Computed values

Task: estimate the DFT-PBEsol result for cubic YAuPb (space group F-43m).
Answer: formation enthalpy -0.77 eV per atom